RhAlCu4 (P4/mmm, tetragonal) was studied in rev-vdW-DF2, where its density of electronic states g(E) within roughly 0.2 eV on either side of the Fermi level equals 0.490 states/eV per atom.

Within BEEF-vdW, LaScPt2 (Amm2) (on the lattice of LaYPt2) is found to have a density of electronic states g(E) within roughly 0.2 eV on either side of the Fermi level of 0.809 states/eV per atom and an average vF of 3.633 10⁵ m/s.

V2Cu (Fmmm, orthorhombic) (in the unit cell of V2Pd) was studied in r²SCAN+SOC, where its density of electronic states g(E) within roughly 0.2 eV on either side of the Fermi level equals 0.974 states/eV per atom and its average vF equals 3.000 10⁵ m/s.

BaSrTiNbO6 (F-43m, cubic) (in the unit cell of BaSrZrNbO6) was studied in DFT (PBEsol), where its density of electronic states g(E) within roughly 0.2 eV on either side of the Fermi level equals 0.234 states/eV per atom.

CoGaSn (F-43m, cubic) was studied in LDA (VWN), where its density of electronic states g(E) within roughly 0.2 eV on either side of the Fermi level equals 0.676 states/eV per atom and its average vF equals 5.997 10⁵ m/s.

Within DFT (PBEsol), ZrFe4Au (F-43m, cubic) ((001)-plane biaxial strain: -0.5%) is found to have a density of electronic states g(E) within roughly 0.2 eV on either side of the Fermi level of 1.040 states/eV per atom, a DOS spin polarization near EF of -47.09 %, a maximum local spin moment of 1.975 Bohr magnetons, a strain-induced change in total energy of 0.670 meV/atom and a half-trace of the in-plane stress tensor (compression negative) of -1.517 GPa.

1T-PdS2 was studied in HSE06+D3(BJ), where its density of electronic states g(E) within roughly 0.2 eV on either side of the Fermi level equals 0.196 states/eV per atom and its average vF equals 4.572 10⁵ m/s.

Within AM05, LaRh2Zn2B (P4/mmm, tetragonal) is found to have a density of electronic states g(E) within roughly 0.2 eV on either side of the Fermi level of 0.333 states/eV per atom.

Within DFT (PBEsol), Ta5Rh (P4/mmm, tetragonal) ((001)-plane biaxial strain: -2%) is found to have a density of electronic states g(E) within roughly 0.2 eV on either side of the Fermi level of 0.786 states/eV per atom and a half-trace of the in-plane stress tensor (compression negative) of -6.217 GPa.

HfVS2Se2 (C2/m, monoclinic) was studied in DFT (PBEsol), where its density of electronic states g(E) within roughly 0.2 eV on either side of the Fermi level equals 0.459 states/eV per atom, its DOS spin polarization near EF equals 83.07 % and its maximum local spin moment equals 1.380 Bohr magnetons.

ErAl2 (P6/mmm) was studied in HSE06 hybrid DFT (remark: doubtful), where its density of electronic states g(E) within roughly 0.2 eV on either side of the Fermi level equals 0.312 states/eV per atom and its DOS spin polarization near EF equals -5.39 %.

Mo2PtAu (Cmmm, orthorhombic) (in the unit cell of Nb2PtAu) was studied in OFR2, where its density of electronic states g(E) within roughly 0.2 eV on either side of the Fermi level equals 1.011 states/eV per atom and its average vF equals 3.433 10⁵ m/s.